When polar orthorhombic HfO2 (space group 29) with cation-site Mg at 3.12% and compensating O vacancies on 1.56% of the O sublattice (biaxially strained (-2%) (111) film, single Hf31MgO63 SQS, coherent polarization reversal by exchange of the polar and nonpolar spacer layers) is calculated with DFT-r2SCAN (remark: not checked against measurements; the band's highest image may be no saddle), the ΔEsw (switching barrier) is 58.1 meV per formula unit.
When (Ca, Zr)-codoped w-GaN with Ca on 12.5% and Zr on 12.5% of cation sites (σ = 0, Ga36Ca6Zr6N48 SQS (one configuration), homogeneous P reversal, wurtzite → h-BN-like → inverted wurtzite) is calculated with DFT-PBEsol (remark: not checked against measurements), the ΔEsw (switching barrier) is 254.7 meV per formula unit, the energy of the polarization-reversed state with respect to the starting state, for a fixed dopant arrangement is -2.2 meV per formula unit and the switched charge density along c divided by two (Ps) is 117.7 μC/cm².
When Sc-doped wurtzite GaN with Sc on 41.7% of cation sites (film orientation (0001), +1% biaxial strain, single quasi-random Ga28Sc20N48 supercell, lowest unconstrained path located for switching 48 formula units) is calculated with r2SCAN+rVV10 (remark: not checked against measurements), the ΔEsw (switching barrier) is 69.8 meV per formula unit.
We ran HSE06 on r2SCAN+rVV10 geometries on polar o-Hf0.5Zr0.5O2 with 6.25% of the cations replaced by Ge (σ = 0, Hf15Zr15Ge2O64 SQS (one configuration), homogeneous P reversal through P4_2/nmc) (remark: not checked against measurements) and found that its ΔEsw (switching barrier) is 24.7 meV per formula unit.
We ran DFT (LDA) on wurtzite GaN alloyed with Mg at 8.33% of the metal sites and O at 8.33% of the non-metal sites (stress-free, single Ga44Mg4N44O4 special quasirandom structure, lowest-barrier path found without constraints for polarization reversal in 48 formula units) (remark: not checked against measurements) and found that its ΔEsw (switching barrier) is 108.6 meV per formula unit.
We ran DFT-r2SCAN on polar o-ZrO2 with 6.25% of the cations replaced by Ce (film orientation (111), -1% biaxial strain, single quasi-random Zr30Ce2O64 supercell, lowest unconstrained path located for switching 32 formula units) (remark: not checked against measurements) and found that its ΔEsw (switching barrier) is 26.4 meV per formula unit.
We ran DFT-PBEsol on Y-doped wurtzite Ga0.75Sc0.25N with Y on 2.08% of cation sites (stress-free, single Ga35Sc12YN48 special quasirandom structure, lowest-barrier path found without constraints for polarization reversal in 48 formula units) (remark: not checked against measurements) and found that its ΔEsw (switching barrier) is 87.1 meV per formula unit.
We ran DFT (LDA) on (Ca, Si)-codoped w-AlN with Ca on 8.33% and Si on 8.33% of cation sites (film orientation (0001), 0% biaxial strain, single quasi-random Al40Ca4Si4N48 supercell, lowest unconstrained path located for switching 48 formula units) (remark: not checked against measurements) and found that its ΔEsw (switching barrier) is 79.6 meV per formula unit.